First-principles data

Q: What does PBEsol give for Si₆C₅Ge (space group Cm) ((010) plane strained biaxially by -3%)?
A: The longest distance from Si to its first shell of neighbours is 2.221 Å and the strain normal to the (010) plane is 1.812 %.

Q: What does PBEsol give for Au₂PbGeSe₄ (space group I-4)?
A: The density is 7.433 g/cm³, the mean distance to the nearest neighbour is 2.526 Å, the lattice constant a is 5.915 Å, the lattice constant c is 12.64 Å and the mean distance from the Au site to its 4 nearest neighbours is 2.598 Å.

Task: estimate the PBE+U result for CsCoZn₃F₉ (space group P-6c2).
Answer: net magnetic moment 0.21 μB per atom

Task: estimate the rev-vdW-DF2 result for SnGeSe2 (space group Pmn21).
Answer: hole mass (harmonic mean over directions) 0.225 m_e

Q: What does PET-OMAD-S (machine-learned potential) give for ordered W₀.₂₅Mo₀.₇₅N (space group P-6m2)?
A: The shear modulus (Hill average) is 195.3 GPa, the Young's modulus (Hill average) is 493.8 GPa, the elastic constant C11 is 557.2 GPa, the elastic constant C12 is 220.0 GPa, the elastic constant C13 is 230.3 GPa and the elastic constant C33 is 679.0 GPa.

Task: estimate the PET-MAD-S 1.6 (machine-learned potential) result for YAl3B2N6 (space group P3m1).
Answer: volume 10.1 Å³ per atom

Q: What does r2SCAN give for TaCr2MoCN3 (space group P3m1) (remark: doubtful: it includes the strain energy of another functional's geometry)?
A: The formation energy is -0.43 eV per atom.

Q: What does LDA (VWN) give for HfW (space group Pm-3m) ((110) plane strained biaxially by +2.4%)?
A: The density of states within about 0.2 eV of the Fermi level is 1.595 states/eV per atom and the mean Fermi velocity is 4.909 10⁵ m/s.

Q: What does r2SCAN give for Rb₂WI₆ (space group Fm-3m)?
A: The bulk modulus is 13 GPa.

Task: estimate the LDA result for ordered W₀.₇₅Mo₀.₂₅ (space group P2/m) (uniaxially strained by +1.5% along [100], zero transverse strain) (remark: doubtful).
Answer: energy relative to the unstrained cell 5.231 meV/atom

Q: What does PBEsol give for SnSi3O8 (space group R3m)?
A: The density is 2.343 g/cm³, the mean distance to the nearest neighbour is 1.634 Å, the lattice constant a is 5.440 Å, the lattice constant c is 27.46 Å and the mean distance from the Sn site to its 4 nearest neighbours is 1.881 Å.

Task: estimate the r2SCAN result for IrPt₃Si₄ (space group Pm) (+2.4% biaxial (010) strain at constant perpendicular cell length).
Answer: density of states within about 0.2 eV of the Fermi level 0.239 states/eV per atom, energy relative to the unstrained cell 23.22 meV/atom and mean in-plane stress, positive in tension 9.801 GPa